Calculated properties

Task: estimate the MS2 result for monoclinic SnGeSi$_{4}$O$_{12}$ (space group C2, no. 5) (remark: doubtful: it includes the strain energy of another functional's geometry).
Answer: energy of mixing from GeSi2O6 and SnSi2O6 in the C2 structure 2.951 meV/atom